DFT results

[r2SCAN+rVV10] Au2CaF12 in C2: calculated minimum vertical band gap in the presence of SOC = 2.47 eV
[r2SCAN+U] Ni2Tl2RbF7 in I4/mmm: average electron effective mass = 1.10 mₑ